DFT (r2SCAN) predicts that CaIrGe3 (I4mm) has a phonon energy below which half of the resistivity at 77 K lies of 11 meV.
DFT (r2SCAN) predicts that mullite-type Bi2Ga2Al2O9 (at 600 K) has a lattice thermal conductivity (a) of 2.8 W/(m K), a lattice thermal conductivity (b) of 3.2 W/(m K) and a lattice thermal conductivity (c) of 3.9 W/(m K).
DFT (r2SCAN) predicts that Sr2YCu2AlO7 (Ima2) (at 300 K) has a lattice thermal conductivity (a) of 1.7 W/(m K), a lattice thermal conductivity (b) of 3.1 W/(m K) and a lattice thermal conductivity (c) of 3.9 W/(m K).
hybrid DFT (HSE06) predicts that Y 3d5/2 in Y3RuO7 (C2221, orthorhombic) has a binding energy from the valence band top of 153.20 eV.